Calculations on a C-for-O substitution next to a Ge-for-Al substitution in α-Al2O3 (R-3c, rhombohedral) (charge -1, C1 symmetry) with r2SCAN yield a C-Ge bond distance at the defect site of 1.768 angstrom and a total spin magnetic moment of 0 μB.